Simulation summary

[rev-vdW-DF2] ordered Sn0.25Si0.75BiS (P1, No. 1): density = 5.743 g/cm³, mean distance to the nearest neighbour = 2.404 Å, lattice constant a = 6.401 Å, lattice constant b = 7.104 Å, lattice constant c = 8.090 Å, mean distance from the Bi site to its 3 nearest neighbours = 2.887 Å
[r2SCAN] AgTeS2 (Pmn2_1, No. 31), +2% biaxial strain in the (010) plane: energy relative to the unstrained cell = 2.549 meV/atom, mean in-plane stress, positive in tension = 0.786 GPa